DFT results

Si(111), with one H on each top Si atom, then modified (H replaced by Cl: 0.9 per nm²), recoil ejection of Cl from the surface, kick along the outward normal to the Cl atom, which has 1 Cl-Si bond to the surface and is outermost, 1.15 nm² cell at 0 K; r2SCAN meta-GGA (remark: this method missed its lab check on differences between elements' cohesive energies); energy to remove a neutral Cl atom to infinity without relaxation: 4.16 eV
Si0.5Ge0.5(100)-(2×1), with one Cl on each dimer atom, recoil ejection of GeCl from the surface, kick along the outward normal to the group GeCl as a whole, which has 1 Ge-Ge and 2 Ge-Si bonds to the surface and whose Ge lies 2.07 Å below the highest atom, 1.22 nm² cell at 0 K; r2SCAN+rVV10 on r2SCAN geometries (remark: not checked against measurements); energy to remove a neutral GeCl fragment to infinity without any relaxation: 5.53 eV
amorphous SiO2 with 1.4 free OH per nm², recoil ejection of H from the surface, kick along the outward normal to the H atom, which has 1 H-O bond to the surface and is outermost, 1.45 nm² cell at 0 K; RPBE on r2SCAN geometries (remark: not checked against measurements; a learned potential made the glass); energy to remove a neutral H atom to infinity without relaxation: 5.17 eV